First-principles data

compound	case	functional	remark	lower limit of log10 of the uptake rate on W(110) over that on Si3N4 (150 °C)	upper limit of log10 of the uptake rate on W(110) over that on Si3N4 (150 °C)
bare W(110) surface versus an amorphous Si3N4 surface with 4.3 NH2 per nm² and 4.3 NH per nm²	initial uptake of bis(tert-butylimido)bis(dimethylamido)molybdenum after the inhibitor trimethoxy(propyl)silane (100 Pa; a full layer wherever it stays), at 10 Pa precursor	transition-state theory on optB88-vdW//r2SCAN+rVV10 (no better than guessing on published processes)	r2SCAN+rVV10 missed its lab check on sticking probabilities; first steps on ideal surfaces, not a film's selectivity; one patch of a glass that a learned potential made; the limits are for a further step that takes 1 s or no time; the slab has a lower form; this approach missed its lab check on selectivity	-30.6	-24.1